Simulation summary

Pd4As (P-421c) by r2SCAN → volume per atom 15 Å³/atom
Cd2SPo (I-42d) by r2SCAN → volume per atom 31 Å³/atom
RuCuGa2 (P4/mmm) by PBEsol → volume per atom 13 Å³/atom
CsRb3Au4 (R-3m) by r2SCAN → volume per atom 36 Å³/atom
V5Ru (Cmmm) by r2SCAN → volume per atom 13 Å³/atom
Cr8Co (I4/mmm) by PBEsol → volume per atom 11 Å³/atom
Ca2Pd3Sb2 (C2/m) by PET-MAD-S 1.6 (machine-learned potential) → volume per atom 22 Å³/atom
FeZn2 (I4/mmm) by PBEsol → volume per atom 13 Å³/atom
BaCu2Al (C2/m) by HSE06 → volume per atom 23 Å³/atom
Ag4SnSb (P4/mmm) by PBEsol → volume per atom 20 Å³/atom
Cr3Pt3Au2 (Cmmm) by r2SCAN (remark: not the ground state) → volume per atom 16 Å³/atom
Hf5SSe9 (Cm) by PET-OMat-S+D3(BJ) (machine-learned potential) → volume per atom 24 Å³/atom
Co2Zr2TiGe4 (Cm) by PBEsol → volume per atom 15 Å³/atom
CsRbV2N4 (F-43m) by optB86b-vdW → volume per atom 18 Å³/atom
SbH4I (P4/nmm) by rev-vdW-DF2 → volume per atom 17 Å³/atom
SrBiCuS3 (Cmcm) by PBEsol → volume per atom 22 Å³/atom